DFT results

1. polar Pca2₁ ZrO2 with cation-site Y and anion-site H fractions of 3.12% and 1.56% respectively, stress-free, one Zr31YO63H SQS, monodomain, 1 = long axis, 3 = polarization direction with fluorite as the nonpolar reference: HSE06 (remark: not checked against measurements) C11 347 GPa, C22 398 GPa, C33 392 GPa, C23 130 GPa, C13 100 GPa, C12 134 GPa
2. polar orthorhombic (Pca21) ZrO2 with La on 6.25% of the cation sites and Cl on 3.12% of the anion sites, stress-free, one quasi-random Zr30La2O62Cl2 cell, single domain, axis 1 the long one and 3 along the polarization as counted from fluorite: HSE06 (remark: not checked against measurements) C11 297 GPa, C22 353 GPa, C33 344 GPa, C23 112 GPa, C13 78 GPa, C12 116 GPa
3. ZrO2:Nd (Pca2₁, 6.25% cation-site substitution, 1.56% of O sites vacant for charge balance), (111) film, +2% biaxial strain, Zr30Nd2O63 SQS cell, single domain, axis 1 = long axis, axis 3 ∥ P (fluorite reference): LDA (remark: not checked against measurements) C11 321 GPa, C22 357 GPa, C33 352 GPa, C23 115 GPa, C13 100 GPa, C12 122 GPa
4. polar Pca2₁ ZrO2 with cation-site Sc and anion-site Cl fractions of 6.25% and 3.12% respectively, stress-free, one Zr30Sc2O62Cl2 SQS, monodomain, 1 = long axis, 3 = polarization direction with fluorite as the nonpolar reference: LDA (remark: not checked against measurements) C11 386 GPa, C22 369 GPa, C33 344 GPa, C23 123 GPa, C13 115 GPa, C12 159 GPa
5. polar orthorhombic (Pca21) Hf0.5Zr0.5O2 with N on 3.12% of the anion sites and compensating vacancies on 1.56% of the O sites, (111) film at -2% biaxial strain, one quasi-random Hf16Zr16O61N2 cell, single domain, axis 1 the long one and 3 along the polarization as counted from fluorite: LDA (remark: not checked against measurements) C11 443 GPa, C22 416 GPa, C33 408 GPa, C23 152 GPa, C13 157 GPa, C12 196 GPa